PET-OMAD-S+D3(BJ) (machine-learned potential) predicts that LiGaSe2 (R3m) has a formation energy of -0.76 eV/atom.
r2SCAN gives Al6 Cu1 Pt2 (I4/mmm) a formation energy of -0.72 eV/atom.
PBE gives ordered Cs0.75K0.25Cl (Pm-3m) a formation energy of -1.99 eV/atom.
PET-MAD-S 1.6 (machine-learned potential) predicts that Al1 As1 In1 P1 (R3m) has a formation energy of -0.48 eV/atom.
SevenNet-0 (machine-learned potential) predicts that Ge3 Si2 Sn1 (Imm2) has a formation energy of 0.02 eV/atom.
PBEsol gives ordered In0.4Ga0.6P (R3m) a formation energy of -0.29 eV/atom.
PBEsol predicts that Co2 Fe6 Ni3 Pt1 (Amm2) has a formation energy of -0.03 eV/atom.
LDA gives GeSi2N4 (Pm) (remark: doubtful: it includes the strain energy of another functional's geometry) a formation energy of -1.03 eV/atom.
SevenNet-0 (machine-learned potential) gives Al9 Ta2 Ti1 (C2/m) a formation energy of -0.35 eV/atom.
PBE+D3(BJ) predicts that a sheet of BiNbC2 (R3m) (1 layer) has a formation energy of 0.85 eV/atom.
PBEsol gives Ga2AlPAs2 (Pm) a formation energy of -0.39 eV/atom.
PBE+D3(BJ) gives NbWSe4 (C2/m) a formation energy of -0.70 eV/atom.
PBEsol+D3(BJ) gives BeZn2SSe2 (P3m1) (remark: doubtful: it includes the strain energy of another functional's geometry) a formation energy of -0.68 eV/atom.
PBEsol gives NaLi5S6 (Amm2) a formation energy of -0.91 eV/atom.
PBEsol gives PaSb2 (P4/nmm) a formation energy of -0.53 eV/atom.
MACE-MPA-0 (machine-learned potential) predicts that Mg3ZnSn2O8 (R-3m) has a formation energy of -2.18 eV/atom.
PBE predicts that N3 Sc2 Y1 (P-3m1) has a formation energy of -1.82 eV/atom.
PBE+D3(BJ) gives zinc-blende carborundum (remark: doubtful: it includes the strain energy of another functional's geometry) a formation energy of -0.32 eV/atom. Experiment gives SiC (F-43m) a formation enthalpy of -62.7 kJ/mol (3C, 298 K).
PBEsol predicts that Li2 Te4 Zn3 (P-43m) has a formation energy of -0.58 eV/atom.
r2SCAN predicts that VTaO4 (Cmmm) (remark: doubtful: it includes the strain energy of another functional's geometry) has a formation energy of -2.88 eV/atom.
SevenNet-l3i5 (machine-learned potential) gives C6 Ti5 W1 (C2/m) a formation energy of -0.79 eV/atom.
SevenNet-l3i5 (machine-learned potential) gives As2 Ni2 Sr1 (I4/mmm) a formation energy of -0.68 eV/atom.
MACE-MPA-0 (machine-learned potential) gives ScIn2Al3N6 (P3m1) a formation energy of -0.90 eV/atom.
SCAN gives La1 Nb2 O8 Y1 (P2) (remark: doubtful: it includes the strain energy of another functional's geometry) a formation energy of -3.41 eV/atom.
PBE+D3(BJ) predicts that a 2D form of Mo1 S1 Te1 (Cm) (number of layers: 1) has a formation energy of -0.51 eV/atom.
PBEsol predicts that Al1 In4 P3 Sb2 (R3m) has a formation energy of -0.14 eV/atom.
r2SCAN predicts that In4 S1 Se2 Te1 (Cm) (remark: doubtful: it includes the strain energy of another functional's geometry) has a formation energy of -0.61 eV/atom.
PBE gives Cd2 Mg3 O6 Zn1 (C2/m) a formation energy of -1.83 eV/atom.
PBE gives Al1 In2 O6 Sc1 (R3) (remark: doubtful: it includes the strain energy of another functional's geometry) a formation energy of -2.33 eV/atom.
PBEsol predicts that Al3 B1 In5 N12 Sc3 (P31m) has a formation energy of -0.75 eV/atom.
AM05 predicts that B3 Hf8 N1 O4 (R-3m) (remark: doubtful: it includes the strain energy of another functional's geometry) has a formation energy of -1.82 eV/atom.
PBEsol gives Pb4 S4 Sn1 Te1 (Cm) a formation energy of -0.48 eV/atom.